Calculated properties

compound, system, theory, remark, result
interstitial Co in amorphous ZrO₂, "charge state q = +3, lowest-energy site per supercell, averaged over supercells", r2SCAN meta-GGA, a learned potential made the glass, Bader partial charge of cobalt 1.56 e; net magnetic moment (spin) 2.7 μB
pristine Co(0001), "surface Co atom (bonded to 9 Co, and to Cl of the adsorbate; 0.1 Å above the adsorbate-free surface's top heavy atom; one of 10 alike) beside reacted GeCl4 (split into Ge (on Co) and 4 × Cl (on Co)), at a coverage of 1.19/nm²", r2SCAN on r2SCAN+rVV10 geometries, other products may be lower, "ground-state Bader charge of Co 0.14 e; net Bader charge of the core-ionized cobalt atom, core-hole charge included 0.02 e; site-resolved Co spin moment in the electronic ground state 1.86 μB; local spin magnetic moment on Co in the core-hole state 0.52 μB; range of initial-state Co 2p3/2 core-level shifts among like atoms (max − min) 0.12 eV"